[PET-OMat-S+D3(BJ) (machine-learned potential)] BiSbSe3 (space group R3m): mean atomic volume = 27.4 Å3/atom